{"formula": "Sn₂SiGeO₈", "sg": "Pmmm", "xc": "PBEsol", "remark": "doubtful: the cell and its end members may not have kept one structure", "enthalpy of mixing ΔH_mix from the Pmmm end members SnGeO₄ and SnSiO₄ [meV/atom]": -2.715}